DFT results

Within r²SCAN, tetragonal Cu$_3$GaS$_4$ (I$\bar{4}$2m, No. 121) is found to have a mean Bader effective charge Q$_B$ of Cu of 0.63 e, a mean Bader effective charge Q$_B$ of Ga of 1.28 e and a mean Bader effective charge Q$_B$ of S of -0.79 e.
Within r²SCAN, Pr5Ru2O12 (C2/m) is found to have an elastic shear modulus of 62.6 GPa, a Young's modulus of 165 GPa, a transverse contraction ratio of 0.32, a D$_{calc}$ of 6.44 g/cm3, a B of 151 GPa and an elastic anisotropy index Aᵁ of 0.16.
Mg2ZrIn4 (I4/mmm) was studied in r²SCAN, where its reflectance at a wavelength of 450 nm equals 62 %, its reflectance at a wavelength of 550 nm equals 61 %, its reflectance at a wavelength of 633 nm equals 64 % and its reflectance at a wavelength of 650 nm equals 63 %.
Cs2TiSe4 (C2/m) was studied in r2SCAN+rVV10, where its minimum titanium–selenium bond distance d$_{min}$ equals 2.31 Å, its smallest selenium–selenium separation d$_{min}$ equals 2.38 Å and its minimum cesium–selenium bond distance d$_{min}$ equals 3.64 Å.
Within HSE, Na2Ca3Si6O16 (P-1) is found to have a calculated E$_g$ of 6.09 eV.
triclinic C$_{32}$H$_{34}$B$_2$N$_4$O$_4$ (P$\bar{1}$, No. 2) was studied in r2SCAN+rVV10 shifted to the HSE06 gap, where its n at 589 nm along the indicatrix axis 16° from the crystallographic c axis equals 1.51, its refractive index n at 37° from [100] (λ = 589 nm) equals 2.00 and its refractive index n at 53° from [100] (λ = 589 nm) equals 2.51.
Within r2SCAN+rVV10, monoclinic barium tetrachloroaluminate (P2/c, No. 13) is found to have an elastic shear modulus of 4.0 GPa, a Young's modulus of 10.8 GPa, a transverse contraction ratio of 0.35, a D$_{calc}$ of 2.43 g/cm3, a B of 10.8 GPa and an elastic anisotropy index Aᵁ of 2.0.
Within r2SCAN+rVV10 shifted to the HSE06 gap, orthorhombic Rb$_2$AgNbS$_4$ (Fddd, No. 70) is found to have a real part of the refractive index for E ∥ a at 589 nm of 2.37, a n$_b$(589 nm) of 2.27 and a refractive index for 589 nm light polarised parallel to the c-axis of 2.23.